First-principles data

HSE06 gives interstitial Au in wurtzite GaN (P63mc) (charge 0, spin 1/2, about C1 symmetry, nucleus: N with 4 Ga at 1.91 to 1.97 Å, 1.91 Å from the atom with the most spin) a site-projected net spin of p character (PAW sphere) of 0.056 electrons.
HSE06 gives the C(O)-Cu(i) complex in low quartz (SiO2) (charge +2, spin 1/2, about C1 symmetry, nucleus: O with 2 Si at 1.60 to 1.61 Å, 2.67 Å from the atom with the most spin) (remark: may be spin-contaminated) a site-projected net spin of p character (PAW sphere) of 0.027 electrons.
HSE06 predicts that Na(Al) in alpha-Al2O3 (R-3c) (charge +1, spin 3/2, about C3 symmetry, nucleus: O with 3 Al at 1.86 to 1.96 Å and 1 Na at 2.12 Å, with the most spin, mean of 3 alike) (remark: the ground state is unsure) has a site-projected net spin of p character (PAW sphere) of 0.524 electrons.
HSE06 predicts that the B(Si)-V(O) complex in hafnon (HfSiO4) (charge +2, spin 1/2, about Cs symmetry, nucleus: O with 1 B at 1.41 Å and 1 Hf at 2.25 Å, with the most spin) has a site-projected net spin of p character (PAW sphere) of 0.628 electrons.
HSE06 gives the O(N)-Sc(Al) complex in Al1 N1 (charge 0, spin 1/2, about C1 symmetry, nucleus: O with 3 Al at 1.84 to 1.96 Å and 1 Sc at 2.14 Å, part of the defect, 2.14 Å from the atom with the most spin) a site-projected net spin of p character (PAW sphere) of 0.028 electrons.
HSE06 gives Mn(La) in A-type La2O3 (charge -1, spin 5/2, about C3v symmetry, nucleus: O with 5 La at 2.43 to 2.81 Å, 3.4 Å from the atom with the most spin, mean of 3 alike) a site-projected net spin of p character (PAW sphere) of 0.007 electrons.
HSE06 gives Se on O's site in bixbyite In2O3 (Ia-3) (charge +1, spin 1/2, about C1 symmetry, nucleus: O with 4 In at 2.22 to 2.49 Å and 1 Se at 2.36 Å, 2.36 Å from the atom with the most spin) (remark: this charge is never the stable one) a site-projected net spin of p character (PAW sphere) of 0.311 electrons.
HSE06 gives the Sc(Hf)-Ti(Hf) complex in m-HfO2 (charge 0, spin 1/2, about C1 symmetry, nucleus: O with 2 Hf at 2.04 to 2.05 Å and 1 Sc at 2.12 Å, 2.7 Å from the atom with the most spin) (remark: a lower, rearranged state exists) a site-projected net spin of p character (PAW sphere) of 0.046 electrons.
HSE06 predicts that the Y(Ti)-H(i) complex in anatase TiO2 (charge +1, spin 1/2, about Cs symmetry, nucleus: Ti with 6 O at 1.83 to 2.13 Å, 2.13 Å from the atom with the most spin) (remark: a lower, rearranged state exists) has a site-projected net spin of p character (PAW sphere) of -0.003 electrons and a d-orbital spin population in the atom's PAW sphere of -0.018 electrons.
HSE06 gives Ga on Mg's site next to Na on Mg's site in MgO (Fm-3m) (charge -1, spin 1/2, about C2v symmetry, nucleus: O with 5 Mg at 2.03 to 2.10 Å and 1 Ga at 2.29 Å, 2.29 Å from the atom with the most spin, mean of 2 alike) (remark: this charge is never the stable one) a site-projected net spin of p character (PAW sphere) of 0.051 electrons.
HSE06 gives the Ag(Zn)-Na(Zn) complex in O1 Zn1 (charge 0, spin 1, about Cs symmetry, nucleus: O with 3 Zn at 1.96 to 1.97 Å and 1 Ag at 2.13 Å, 2.13 Å from the atom with the most spin) a site-projected net spin of p character (PAW sphere) of 0.071 electrons.
HSE06 gives interstitial Ir in β-Si3N4 (P63/m) (charge 0, spin 1/2, about C1 symmetry, nucleus: N with 3 Si at 1.75 Å, 2.76 Å from the atom with the most spin) a site-projected net spin of p character (PAW sphere) of 0.019 electrons.
HSE06 predicts that the Fe(Ga)-Li(Ga) complex in beta-Ga2O3 (C2/m) (charge -1, spin 2, on the Ga site with 4 O at a mean 1.84 Å and the Ga site with 6 O at a mean 2.00 Å, about C1 symmetry, nucleus: O with 3 Ga at 1.86 to 2.07 Å and 1 Fe at 2.12 Å, 2.12 Å from the atom with the most spin) has a site-projected net spin of p character (PAW sphere) of 0.038 electrons.
HSE06 gives W(Ti) in antiferrodistortive SrTiO3 (charge +1, spin 1/2, about C1 symmetry, nucleus: O with 1 Ti at 1.95 Å, 1 W at 1.97 Å and 2 Sr at 2.74 to 2.76 Å, 1.97 Å from the atom with the most spin) (remark: some of the distortion may be the host's own) a site-projected net spin of p character (PAW sphere) of -0.004 electrons.
HSE06 predicts that the Al(Hf)-Ta(Hf) complex in Hf1 O4 Zr1 (Pc) (polar orthorhombic phase, Hf and Zr in alternate (001) planes, charge +1, spin 1/2, about C1 symmetry, nucleus: O with 2 Hf at 2.02 to 2.22 Å and 1 Zr at 2.15 Å, 2.68 Å from the atom with the most spin) has a site-projected net spin of p character (PAW sphere) of 0.048 electrons.
HSE06 predicts that the Y(Zr)-Y(Zr) complex in monoclinic ZrO2 (P2_1/c) (charge -1, spin 1/2, about C1 symmetry, nucleus: O with 3 Zr at 2.06 to 2.17 Å, 2.69 Å from the atom with the most spin) (remark: this charge is never the stable one) has a site-projected net spin of p character (PAW sphere) of 0.066 electrons.
HSE06 predicts that Be(B) in h-BN (P6_3/mmc) (at the measured lattice, charge 0, spin 1/2, about C2v symmetry, nucleus: N with 2 B at 1.44 Å and 1 Be at 1.58 Å, with the most spin) has a site-projected net spin of p character (PAW sphere) of 0.307 electrons.